The neutral gallium vacancy (VGa) (site 2 of 2) in Ga₃In₂N₅ (space group Imm2, orthorhombic) (30-atom cell, from the pure elements) was studied in r2SCAN, where its defect formation energy equals 7.56 eV. Within r2SCAN, Mn₅Te₆ (space group R3̄, rhombohedral) (remark: doubtful: it relaxed to a cell whose proportions differ from the given one's by over 8%) is found to have a magnetic moment per atom of 2.09 μ_B/atom.